| crystal | space group | system | theory | remark | energy relative to the ferromagnetically initialized state [meV per Co atom] |
|---|---|---|---|---|---|
| Co3AuSn2 | P-3m1 | treated as non-magnetic | RPA@PBEsol | doubtful: it includes the strain energy of another functional's geometry | 42.09 |
| CoPtBr6 | C2/m | treated as non-magnetic | LDA | doubtful: it includes the strain energy of another functional's geometry | -383.2 |
| CoAg | R-3m | AFM, alternating (11-20) planes | LDA | doubtful: it includes the strain energy of another functional's geometry | 146.9 |
| NbAl2Co | I4/mmm | AFM, alternating (001) planes | r2SCAN | doubtful: it includes the strain energy of another functional's geometry | 12.53 |
| Co4Au5 | I4/mmm | spins alternating (001) planes | r2SCAN | doubtful: it includes the strain energy of another functional's geometry | 254.3 |